Computed values

compound, symmetry, method, remark, result
cubic Co-Ni compound Co₃Ni, "Pm3̄m, #221", mBEEF, -, theoretical E_g 0.00 eV
hexagonal Ti-Co-Al compound Ti₃Co₂Al₃, "P6̄2m, #189", DFT-HSE06, doubtful: it includes the strain energy of another functional's geometry, formation energy -0.38 eV/atom